Within PET-OMat-S (machine-learned potential), NiCoC2O6 [R-3] (remark: without LO-TO splitting) is found to have a top zone-centre optical mode of 1392 cm^-1.